Computed values

| formula | symmetry | system | theory | remark | result |
|---|---|---|---|---|---|
| bare Cu(111) | - | reaction Mo(cht)(CO)3 → C10H7MoO3* + H* (by C-H scission; Mo(cht)(CO)3 = tricarbonyl(cycloheptatriene)molybdenum), 0.88 nm² cell, gas at 10 Pa | transition-state theory on r²SCAN+rVV10 | this method missed its lab check on sticking probabilities; assumes that the H is carried off; crowded by its periodic images; the adsorbed molecule has a nearly broken bond | common logarithm of the net per-site reaction rate in s⁻¹ at 150 °C, competition from other reactions ignored 4.2; common logarithm of the net per-site reaction rate in s⁻¹ at 250 °C, competition from other reactions ignored 4.1; common logarithm of the net per-site reaction rate in s⁻¹ at 350 °C, competition from other reactions ignored 4.1; common logarithm of the net per-site reaction rate in s⁻¹ at 450 °C, competition from other reactions ignored 4.0 |
| unsupported (100) nanosheet comprising 8 cationic layers of t-Hf₀.₅Zr₀.₅O₂ (P42/nmc) | - | indexed on a 3.6 × 3.6 × 5.2 Å cell, Hf and Zr in alternate planes, at -3% biaxial strain, bare | HSE06 on r²SCAN+rVV10 geometries | not checked against measurements | energy of the bulk counterpart under the same strain above the strain-free bulk P21/c phase 145.5 meV per cation |
| Ni(cyclo[CCHCHCHCH])(CH2CHCH2) adsorbed on Ni/Si-terminated NiSi(111) | - | - | rev-vdW-DF2 | - | net Bader charge of the adsorbate -1.53 e; ΔWF on adsorption, 1.16 nm² per adsorbate -0.28 eV; highest harmonic vibrational frequency of the adsorbate 3129 1/cm |
| clean CoSi₂(111) surface with Si–Co–Si trilayer termination | - | surface Si atom (bonded to H, 3 Co and 3 Si, and to Si of the adsorbate; 0.1 Å below the adsorbate-free surface's top heavy atom) beside reacted SiH2Cl2 (split into ClH2Si (on Co and Si) and Cl (on Co and Si)), coverage 0.91 per nm² | RPBE ΔSCF on r²SCAN+rVV10 geometries | its lab check passed, but had no case like this; other products may be lower | Si 2p3/2 binding energy (referenced to the Fermi level, calibrated to one measured line) 99.51 eV; binding energy offset of the silicon 2p3/2 photoemission peak from the substrate's own peak 0.02 eV |
| bare NiAl(110) | - | S atom (bonded to 2 Ni and 2 Al of the surface) of reacted COS (split into CO (on Ni) and S (on Al and Ni)), coverage 1.08 per nm² | RPBE ΔSCF on r²SCAN+rVV10 geometries | not checked against measurements; other products may be lower | S 2p3/2 binding energy shift relative to S bonded to C in gas-phase COS (work function of the adsorbate-free surface added) -4.43 eV |
| bare W(110) | - | reaction HfCl4 → HfCl3* + Cl* at a full inhibitor layer of benzotriazole (bound by benzotriazole → C6H5N3*; 2.0 per nm²), 1.48 nm² cell | r²SCAN+rVV10 | not checked against measurements | ΔE_TS (vs. separated reactants) -1.17 eV; activation energy from the adsorbed state 0.26 eV; transition-state destabilization by the inhibitor (positive if raised), inhibited minus uninhibited surface at their respective best sites 1.85 eV; reaction energy with the products still adsorbed, referenced to the separated reactants -1.96 eV |
| bare Mo(110) | - | reaction Mo(CO)6 → Mo(CO)5* + CO* at a full inhibitor layer of aniline (bound by aniline → C6H6N* + ½ H2; 2.6 per nm²), 1.54 nm² cell | r²SCAN+rVV10 | - | shorter reacting Mo–C bond distance at the saddle point 2.18 Å; longer reacting Mo-C distance at the transition state 3.17 Å |
| LiAg2Al | Fm-3m | - | r2SCAN | not checked against measurements | ρ₀ × λ, isotropic constant electron mean free path 8.77 ×10⁻¹⁶ Ω m² |
| mono-F-terminated Si(111), one F per top-layer Si | - | etch step (*Si)3Si• + FNO(g) → (*Si)3SiF + NO(g) (the dangling bond taking F from FNO), 1.15 nm² cell | HSE06-D3(BJ)//r²SCAN+rVV10 with a ωB97M-V cluster correction | r2SCAN+rVV10 missed its lab check on barriers; no saddle was found; semilocal DFT tends to lower or remove radicals' barriers | maximum energy climb along the path through desorption, from any state to a later one 0.09 eV |
| hcp Os | - | (10-11) top surface, current in that plane and perpendicular to [-12-10], single crystal with fully diffuse surfaces | r²SCAN + a Boltzmann size-effect model | not checked against measurements | 295 K resistivity of a square nanowire, 5 nm × 5 nm cross-section 15.7 μΩ·cm; 295 K resistivity of a square nanowire, 10 nm × 10 nm cross-section 10.9 μΩ·cm; 295 K resistivity of a square nanowire, 20 nm × 20 nm cross-section 8.50 μΩ·cm |
| indium zinc oxide (amorphous, 1 In per 3 Zn) | - | Zn atom (bonded to 4 O; 3.98 Å from the defect) at an O vacancy (charge 0; the missing O was bonded to 1 In and 3 Zn; nearest metals In at 1.7 Å, Zn at 1.8 Å, Zn at 1.9 Å, Zn at 2.3 Å and Zn at 3.4 Å) | HSE06 on r²SCAN geometries | such values missed their lab check; a learned potential made the glass | ⁶⁷Zn C_Q 12.5 MHz |
| AlN(101̄0) slab with 4.3 HBr per nm² adsorbed on its originally bare surface | - | 0.93 nm² cell | r²SCAN+rVV10 | from a provisional projection | mean H-N ICOHP for added H bonded to 1 N -8.49 eV; mean ICOBI per H–N bond, added H with 1 N neighbors 0.82 |
| reaction Al(acac)(CH3)* → Al(acac)* + CH3* on Al/Co-terminated CoAl(110) | - | acac: acetylacetonate | r²SCAN+rVV10//rev-vdW-DF2 | this method puts whole depositions too far uphill; the program warned about an electronic state; the slab's lower magnetic state isn't used | reaction energy with each species adsorbed separately 0.03 eV |
| the gas-phase dissociation AlCl2(OH2) → AlCl(OH2) + Cl | - | - | PBE0-D3(BJ)//ωB97X-D3(BJ) | not checked against measurements | energy required to break the bond at T = 0 K 3.60 eV |
| non-crystalline In–Ga–Zn oxide with [In]:[Ga]:[Zn] = 10:1:1 | - | O atom (neighbours In at 2.04 Å (which has 5 O), In at 2.22 Å (5 O), In at 2.24 Å (6 O); 2.84 Å from the defect) at an O vacancy holding one H (charge -1; as H on metal; the missing O was bonded to 4 In; nearest metals In at 2.2 Å, In at 2.4 Å, In at 2.5 Å, In at 2.6 Å and In at 2.6 Å) | LAK ΔSCF on r²SCAN geometries | not checked against measurements; a learned potential made the glass; it may ionize in a larger cell; metals trap two of the electrons, and in HSE06 such forms are almost never as stable as charge +1; without the cell's charged background, about 0.2 eV higher per unit of positive charge | O 1s BE shift vs. mean O BE of the defect-free film -0.25 eV |
| non-crystalline In–Ga–Zn oxide with [In]:[Ga]:[Zn] = 1:4:1 | - | O atom (bonded to 2 In and 1 Ga; 3.96 Å from the defect) at an O vacancy (charge 0; the missing O was bonded to 1 In and 2 Ga; nearest metals Ga at 1.3 Å, Ga at 1.6 Å, In at 2.2 Å, In at 3.4 Å and Ga at 3.4 Å) | r2SCAN | such values missed their lab check; a learned potential made the glass | oxygen-17 quadrupolar coupling C_Q 4.55 MHz; η (EFG) 0.83 |